Computed values

SrTcO3 in Pnma (gap: HSE06, wavelength: 355, period: 100, width: 30, height: 150) was studied in r²SCAN with the gap of HSE06, with independent particles, where its film refractive index at 355 nm equals 3.42 and its 355 nm k value of the film equals 1.74.